Within r2SCAN-L, ordered MgHf0.5Ti0.5O3 (No. 146) (-1.5% [0001] uniaxial strain) is found to have a cell volume per atom of 11 A^3/atom.

CsKZrF6 (P312) (-4.5% biaxial strain in the (10-10) plane, other dimensions held) was studied in r2SCAN meta-GGA, where its average nearest-neighbor distance ⟨d_NN⟩ equals 2.171 Å, its minimum first-shell coordination distance d_min of F equals 2.011 Å and its distance from F to its farthest first-shell neighbor equals 2.012 Å.

Sc3PdGa2 (No. 123) was studied in DFT (PBEsol), where its cell volume per atom equals 18 A^3/atom.

Within r2SCAN meta-GGA, SrBi2In2O7 (No. 155) is found to have an average electron effective mass of 1.15 m0.

Within HISS, In3GaN4 (P-43m) is found to have a minimum optical phonon frequency ω_min at the Γ point (imaginary modes negative) of 134.1 cm-1.

Within HSE12s, YRu2P2 (No. 139) is found to have a calculated band gap of 0.0 eV.

ordered Hg0.5Zn0.5Se (No. 186) was studied in HSE06 hybrid DFT, where its calculated direct band gap equals 0.730 eV.

Within HSE06 hybrid DFT, La3Au3SbAs2H3 (No. 146) is found to have a calculated band gap of 0.7 eV.

Bi2ScAlO6 (No. 146) ((0001) biaxial strain, ε = +0.75%) was studied in DFT-LDA, where its calculated direct band gap equals 2.934 eV.

ordered Si0.4375Ge0.5625 (No. 156) was studied in PET-OMAD-S (machine-learned potential), where its cell volume per atom equals 21 A^3/atom.

Within r2SCAN+rVV10, ordered Mg0.2Cd0.2Zn0.6Se (No. 160) is found to have a cell volume per atom of 24 A^3/atom.

Within HISS, delta-Al3Ni2 is found to have a cell volume per atom of 13 A^3/atom.

Within DFT (PBEsol), YTi3 (P63/mmc) is found to have a ρ(300 K) of 72 μΩ·cm.

Zr2PdSb3 (No. 115) was studied in SCAN, where its cell volume per atom equals 22 A^3/atom.

ScV2Ga4 (I4/mmm) was studied in r2SCAN meta-GGA, where its ρ(300 K) equals 29 μΩ·cm.

Within HSE06 hybrid DFT, Nb4Au (No. 87) is found to have a cell volume per atom of 18 A^3/atom.